According to r2SCAN+rVV10, L10 NbIr (101) on a rhombohedral Fe2O3 (0001) substrate (remark: this method failed a lab check: work of separation) has a separation work of 3.05 J m⁻².
At the r2SCAN+rVV10 with HSE06 band edges level, Ag (111) on a CaCO3 (10−14) substrate shows a Schottky barrier to the conduction band of 3.66 eV.
According to r2SCAN+rVV10, cubic TiN (100) on a cubic Ca3SnO (100) substrate (remark: this method failed a lab check: work of separation) has a separation work of 0.77 J m⁻².
At the r2SCAN meta-GGA level, NbPd3 deposited on β-Ga2O3 (-201) shows an interfacial energy per unit area (γ_int) of 1.18 J m⁻².
According to r2SCAN+rVV10, TaN (10-10) (P-62m) on a hexagonal Hf3Al3C5 (0001) substrate has a separation work of 3.91 J m⁻², a d_min (film–substrate) of 1.86 Å and a work function difference (film minus the substrate) of 1.46 eV.
At the r2SCAN meta-GGA level, the Al0.25Ga0.75As/GaAs(001) heterojunction with an interfacial Bi_As defect (impurity sheet density 0.78×10¹⁴ cm⁻²) shows a segregation energy E_seg from the GaAs interior of 0.00 eV, a segregation energy E_seg from the Al0.25Ga0.75As interior of -0.10 eV and a shift in band alignment of Al0.25Ga0.75As with respect to GaAs of 0.00 eV.
According to r2SCAN meta-GGA, Al0.6Si0.4O0.38N0.88 in contact with 4H-SiC (remark: a learned potential made the glass) has a volumetric mass density of the gate dielectric of 2.814 g/cc and an insulator's high-frequency relative permittivity ε∞ of 3.529.
According to r2SCAN+rVV10, tetragonal ZnSnP2 (110) on a tetragonal InGaAs2 (112) [zincblende (110)] substrate, lattice match 2 has a separation work of 1.65 J m⁻², a closest approach of atoms across the junction of 2.38 Å and an interface dipole of 0.19 eV.
At the r2SCAN+rVV10 level, Mo(110) on MgTiO3(10−14) (ilmenite structure) shows an interfacial distance of 1.47 Å.
At the r2SCAN meta-GGA level, Zr-for-Ni substitution at the NiGe/Ge interface, NiGe(010) ∥ Ge(001) (impurity sheet density 0.78×10¹⁴ cm⁻²) (remark: another sort of site lies lower; an idealized interface; this method failed its lab check) shows a segregation energy E_seg from the NiGe interior of -1.19 eV.
According to r2SCAN+rVV10 with HSE06 band edges, the cubic HfN (100)/monoclinic LuNbO4 (010) interface (remark: this method failed a lab check: a barrier's change between two metals on one substrate) has a Schottky barrier to the conduction band of 0.79 eV and a Schottky barrier to the valence band of 4.41 eV.
At the r2SCAN+rVV10 level, orthorhombic Ni2Ge (001) on a cubic InAs (110) substrate shows a d_min (film–substrate) of 2.31 Å and an interface dipole of 0.32 eV.